First-principles data

When Gd substituting for Al in ordered Sc0.125Al0.875N [Cm, #8] (atomically ordered alloy, substitution at the 2a Wyckoff site, 4 neighbouring N atoms, average site–N distance 1.91 Å) is calculated with DFT (r2SCAN), the Bader charge of the Gd atom in charge state 0 is 1.87 e.